Calculated properties

r2SCAN+rVV10 gives the reaction SiHCl3(g) → SiCl3* + H* (dissociative adsorption; SiCl3 goes to the Si rest atom and H to the Si adatom) at an adatom and the nearest rest atom (bare Si and bare Si) on clean Si(111)-2×2 with adatoms (periodic cell with a 1.54 nm² cross section) (remark: this method missed its lab check on barriers; a barrierless path may exist) an activation energy from the adsorbed state of 0.37 eV, an E_TS relative to the separated reactants of -0.07 eV, a backward energy barrier of 2.11 eV and an overall reaction barrier, taken as the largest uphill energy difference from any earlier to any later state of 0.37 eV.
ωB97M-V//r2SCAN+rVV10 gives the reaction W(CO)6 → W(CO)5* + CO on amorphous SiO2 surface with an OH density of 4.1 nm⁻² (lateral cell area: 1.45 nm²) (remark: r2SCAN+rVV10 missed its lab check on barriers; one patch of a glass that a learned potential made; the slab has a lower form) an activation barrier from the adsorbed state of 1.20 eV and a TS energy relative to separated reactants of 0.41 eV.